Calculated properties

uncovered (0001) face of ruthenium, surface Ru atom (bonded to 9 Ru, and to I of the adsorbate; level with the adsorbate-free surface's top heavy atom; one of 8 alike) beside intact adsorbed HfI4, adsorbed at an areal density of 0.99/nm² by r2SCAN+rVV10 (remark: partly dissociated, with a bond stretched by over 18%) → shortest bond length Ru-Ru 2.58 Å, longest bond length Ru-Ru 2.73 Å, bond length Ru-I (to the adsorbate) 2.74 Å